Computed values

Compound & Symmetry & Case & Method & Remark & Result \\
\hline
A-type La₂O₃ & - & Zr_La-V_La associate, charge state -2 & r²SCAN & such values missed their lab check & initial-state O 1s core-level binding-energy shift relative to the perfect crystal (single atom 3.7 Å from the defect center, lower value of the 2 inequivalent sites at that distance) -0.46 eV; initial-state O 1s core-level shift (CLS, binding-energy scale) from pristine bulk for one atom in the shell 3.7 Å from the defect center, higher in value of the shell's 2 site classes -0.25 eV; initial-state ΔBE(O 1s) vs. defect-free crystal (single atom at r = 3.8 Å from defect center) 0.20 eV; initial-state ΔBE(O 1s) vs. defect-free crystal (single atom at r = 4.1 Å from defect center) -0.16 eV; initial-state ΔBE(O 1s) vs. defect-free crystal (single atom at r = 4.2 Å from defect center) -0.55 eV; initial-state O 1s core-level binding-energy shift relative to the perfect crystal (single atom 4.7 Å from the defect center, lower value of the 2 inequivalent sites at that distance) -0.39 eV \\
baddeleyite-type HfO₂ & - & F_O-Sc_Hf associate, charge state 0, at the O site coordinated by 3 Hf at 2.04–2.14 Å & r²SCAN & such values missed their lab check & initial-state ΔBE(O 1s) vs. defect-free crystal (single atom at r = 3.3 Å from defect center) 0.08 eV; initial-state ΔBE(O 1s) vs. defect-free crystal (single atom at r = 3.4 Å from defect center) 0.04 eV; mean initial-state O 1s binding energy shift of 3 atoms at 3.6 Å from the defect centre, relative to the pristine crystal 0.07 eV; initial-state ΔBE(O 1s) vs. defect-free crystal (single atom at r = 4.8 Å from defect center) 0.17 eV; initial-state ΔBE(O 1s) vs. defect-free crystal (single atom at r = 5.1 Å from defect center) 0.20 eV \\
beta-Ga2O3 & C2/m & Li on Ga's site next to S on O's site, charge +2, on the Ga site with 6 O at 1.94 to 2.07 Å and the O site with 4 Ga at 1.87 to 2.07 Å & r²SCAN & such values missed their lab check & initial-state ΔBE(O 1s) vs. defect-free crystal (single atom at r = 4.0 Å from defect center) 0.79 eV \\